Simulation summary

r2SCAN with HSE06 band edges run on orthorhombic copper zinc silicon selenide, aluminum substitutional on silicon (Al_Si), in the growth that favours it most finished: defect formation energy at the valence band maximum (q = 0) = 0.80 eV, defect formation energy at the valence band maximum (q = -1) = 0.87 eV